Computed values

1. pristine (100) surface of TiN, reaction [C4H9S]* + Mo(PhEt)2 → [C4H9S]Mo(PhEt)* + PhEt (Mo(PhEt)2 = bis(ethylbenzene)molybdenum) at a full inhibitor layer of butanethiol (bound by BuSH → C4H9S* + ½ H2; 5.6 per nm²), less one molecule per cell,, in-plane cell area 1.78 nm², pressure of the gas 10 Pa: transition-state theory on r²SCAN+rVV10 (remark: not checked against measurements; a structure isn't fully relaxed; from a constrained structure, not a true saddle; the reference layer relaxed to a lower form; with estimated vibrations) log10 of the reactive sticking probability at 250 °C -31.8
2. bare W(110), reaction MoO2Cl2 → MoO2Cl* + Cl*, 1.13 nm² cell, gas at 10 Pa: transition-state theory on r²SCAN+rVV10 (remark: this method missed its lab check on sticking probabilities; an upper limit; no saddle was found) log10 of the reactive sticking probability at 250 °C 0.0